Calculated properties

Q: What does rev-vdW-DF2//r²SCAN+rVV10 give for the reaction Ga* + 3 F* + 2 HI(g) → GaFI2(g) + 2 HF(g) at the added Ga atom (originally bonded to 6 F) on GaF3(01-12) with a single extra GaF3 formula unit (surface area of 2.01 nm² per cell) (remark: r2SCAN+rVV10 missed its lab check on which materials etch)?
A: The energy of the overall reaction per atom removed is 0.97 eV.

Task: estimate the PBE0-D3(BJ)//ωB97X-D3(BJ) result for the gas-phase dissociative electron attachment e⁻ + BMe2Ph → BMe2 + Ph⁻ (remark: not checked against measurements).
Answer: thermochemical onset at 0 K 3.90 eV

Q: What does r²SCAN+rVV10//rev-vdW-DF2 give for CH2 adsorbed on I-precovered Mo(110) with 6.2 I atoms per nm² (in-plane cell area 1.12 nm²) (remark: the same calculation in rev-vdW-DF2 missed its lab check on clean surfaces)?
A: The E_f (vs. CH4(g), H2(g)) is 0.62 eV and the ΔΔE_ads vs. clean surface (positive = weaker binding) is 0.43 eV.

Task: estimate the r²SCAN+rVV10 with PBEsol's Born charges and ε∞ result for a rutile cell of 16 TiO2 formula units in which 1 Y and 1 Sb occupy Ti sites (stress-free monoclinic cell (Cm), most stable ordering examined, axes of the rutile prototype with a ≤ b, constant-strain values for one domain at 0 K) (remark: this method missed its lab check; the rutile cell can't hold a distortion that may lower it; a very soft mode makes the permittivity uncertain along one axis; functionals disagree on how polar it is; the cell is polar, so this may be a frozen ferroelectric's response; undoped rutile TiO2 comes out much too soft).
Answer: mean static dielectric constant ε0 390, zero-frequency relative permittivity along a 453, static dielectric constant along b 453 and static permittivity εc 262

Task: estimate the PBEsol on HSE06 geometries result for the As–vacancy pair (E center) (V_Ge–As_Ge) in Ge (at the measured lattice, charge 0, spin 1/2, about Cs symmetry, nucleus: Ge with 4 Ge at 2.44 to 2.49 Å, 5.85 Å from the atom with the most spin, mean of 2 alike) (remark: probably depends on the cell's size; sensitive to the k-mesh).
Answer: net spin within the atom's Voronoi cell 0.031 electrons

Q: What does one-shot HSE06 on r²SCAN+rVV10 orbitals and geometries give for a free-standing (10-10) film of 6 cation layers cut from wurtzite (P63mc) AlN (3×2 cell, bare, doped with 1 La for Al per 92 Å² cell, dopants in the second cation layer) (remark: the same calculation in r2SCAN+rVV10 missed its lab check)?
A: The E_seg(La) relative to mid-slab sites (negative if the segregated site is preferred) is -0.796 eV per La.

Task: estimate the BEEF-vdW on rescaled rev-vdW-DF2 geometries result for outward diffusion of B at the Si-terminated MnP-type RhSi(011) surface (axes b < a < c, 1.3 B atoms/nm², from its most stable site 2.15 to 4.3 Å deep to that up to 2.15 Å deep) (remark: not checked against measurements).
Answer: overall activation energy (no ZPE) 1.11 eV

Task: estimate the r²SCAN-D4/SMD//B3LYP-D4 with no outer waters result for the aqueous conversion of [Cr(C6H5O2)(H2O)4]²⁺ (octahedral, quartet, ligand bound by 1 phenolic O and 1 phenolic OH, protonated at coordinated phenolic O) to [Cr(C6H5O2)(H2O)5]²⁺ (octahedral, quartet, ligand bound by 1 phenolic O, protonated at phenolic O) (balanced by liquid water; ligand, in any protonation state: catecholate) (remark: not checked against measurements).
Answer: standard Gibbs free energy change at 25 °C -5.7 kJ mol⁻¹

Task: estimate the HISS result for Ge dangling bond back-bonded to two Ge and one O near the HfO2/Ge(001) interface (0.4 Å into the Ge from interface 2, the lower (001) face of Ge against HfO2, total charge 0, reaction: Ge-H + H′2 → Ge-H′ + HH′) (remark: one path at one site in one model; an end point may not be fully relaxed; the path dips below its start; not checked against measurements).
Answer: E(initial) w.r.t. isolated passivated site (q = 0) + gas-phase H2 0.57 eV

Q: What does HSE06 give for a H–Ti defect pair (H_i–Ti_Hf) in zircon-type HfO4Si (minimum-energy configuration at every charge state) (remark: the pair may not be bound; the supercell may bias an open shell's anisotropy; not checked against measurements)?
A: The strain derivative of the defect formation energy, dE_f/dε, for biaxial tension in the (001) plane, q = -2, EF at the VBM is 36 meV/%, the strain sensitivity of the defect formation energy under [100] uniaxial tensile stress, signed minimum over orientations (q = -2, Fermi level at VBM) is -9 meV/% and the upper limit over orientations of the formation energy vs. tensile strain slope, uniaxial stress along [100], charge -2, Fermi energy at the valence band edge is 43 meV/%.

Task: estimate the DD-r²SCAN result for Al on Si's site next to interstitial H in Si2N2O in Cmc21 (in its lowest form at each charge) (remark: not checked against measurements).
Answer: relaxation volume of the defect with charge 0 4.2 Å^3, biaxial strain coefficient of the formation energy, (001) plane, tensile strain positive, charge state q = 0 -68 meV/% and strain coefficient of the formation energy for uniaxial stress along [100], tension positive, charge state q = 0 -34 meV/%

Task: estimate the HSE06 on r²SCAN geometries result for an H atom (neighbours Zn at 1.67 Å (which has 3 O), In at 2.18 Å (4 O); nearest O at 2.84 and 2.90 Å) at an O vacancy holding two H (charge +2; as one H on metal and a hydroxyl; the missing O was bonded to 2 In and 1 Zn; nearest metals Zn at 1.8 Å, In at 2.2 Å, In at 2.5 Å, In at 3.4 Å and In at 3.4 Å) in amorphous In-Zn oxide (In:Zn = 5:1) (remark: such values missed their lab check, which had only other elements; a learned potential made the glass).
Answer: ²H QCC (C_Q) 0.042 MHz and asymmetry ηQ of the quadrupole coupling tensor 0.57

Task: estimate the LC-ωPBE-D3(BJ)/SMD//B3LYP-D4 with no outer waters result for the aqueous conversion of [Bi(C6H4O7)(H2O)3]⁻ (distorted pentagonal pyramidal, singlet, ligand bound by 1 alcohol O and 2 carboxyl O) to [Bi(C6H4O7)(H2O)4]⁻ (pentagonal bipyramidal, singlet, ligand bound by 1 alcohol O and 2 carboxyl O) (balanced by liquid water; ligand, in any protonation state: citrate) (remark: not checked against measurements).
Answer: standard Gibbs free energy change at 25 °C 13.4 kJ mol⁻¹

Task: estimate the HSE06 ΔSCF on r²SCAN+rVV10 geometries result for a Cl atom (in Cl3Si; bonded to Si; one of 3 alike) of reacted SiCl4 (split into Cl3Si (on O) and CH3Cl (with CH3 from the slab, with no bond to the surface)) on α-cristobalite SiO2(101) with a surface OCH3 density of 4.9 nm⁻² (at a coverage of 0.61/nm²) (remark: not checked against measurements; other products may be lower).
Answer: ΔBE(Cl 2p3/2) vs. Cl bonded to Si in SiCl4(g) -1.41 eV

Q: What does LDA give for a bilayer of GaSe-type GaInS2 (S-Ga-In-S from the bottom) on GaSe-type GaInS2 (S-In-Ga-S from the bottom) midway between AbbA BccB and AbbA CaaC stacking (stacking listed bottom to top, anions in uppercase) (remark: not checked against measurements)?
A: The relative stacking energy (AbbA BccB set to zero) is 18.12 meV per unit cell and the interlayer separation measured between the facing planes of atoms is 3.075 Å.

Task: estimate the r²SCAN + one-dimensional multiphonon theory with HSE06 coupling result for an Au atom occupying a Ge lattice site in rutile GeO2 (M_tot = 0 μ_B at q = +1, M_tot = 1 μ_B at q = 0, metastable state at q = 0) (remark: the carrier changes its orbital on the way; from an extrapolated curve; other routes probably dominate; such values missed their lab check badly, and real capture can be far faster).
Answer: direct nonradiative multiphonon electron capture cross section at T = 300 K, initial charge state +1 3.1e-15 cm²